Simulation summary

## indium molybdenum telluride InMo3Te3 (space group P63/m)
r²SCAN+rVV10 results
shear elastic modulus: 25 GPa
modulus of elasticity: 63 GPa

## Al4SiC4 (space group P63mc)
r²SCAN+rVV10 results
shear elastic modulus: 136 GPa
modulus of elasticity: 326 GPa

## parawollastonite (CaSiO3) (space group P21/c)
DFT-r2SCAN results
shear elastic modulus: 51 GPa
modulus of elasticity: 131 GPa

## CsCl-type IrAl
DFT-r2SCAN results
shear elastic modulus: 131 GPa
modulus of elasticity: 335 GPa

## BaZnO2 (space group P3121)
DFT-r2SCAN results
shear elastic modulus: 36 GPa
modulus of elasticity: 97 GPa

## CaAs2O6 (space group P-31m)
DFT-r2SCAN results
shear elastic modulus: 73 GPa
modulus of elasticity: 185 GPa

## cavoite (CaV3O7)
DFT-r2SCAN results
shear elastic modulus: 39 GPa
modulus of elasticity: 95 GPa

## Nb-Au compound NbAu (space group Cmme)
DFT-r2SCAN results
shear elastic modulus: 31 GPa
modulus of elasticity: 87 GPa

## Hg2CdTeSe2 (space group Cmc21)
r²SCAN+rVV10 results
shear elastic modulus: 13 GPa
modulus of elasticity: 35 GPa

## rocksalt ScS
DFT-r2SCAN results
shear elastic modulus: 59 GPa
modulus of elasticity: 149 GPa

## barium magnesium oxide BaMg2O3 (space group P-3m1)
DFT-r2SCAN results
shear elastic modulus: 60 GPa
modulus of elasticity: 153 GPa

## calcium magnesium oxide Ca2MgO3 (space group P-3m1)
DFT-r2SCAN results
shear elastic modulus: 83 GPa
modulus of elasticity: 205 GPa